Simulation summary

Compound	Symmetry	Case	Functional	Electronic density of states near the Fermi level (within about 0.2 eV) [states/eV per atom]
Nb$_{3}$Ni$_{2}$	P6$_{3}$/mmc	+3.38% shear strain between [11-20] and [0001]	HSEsol	0.825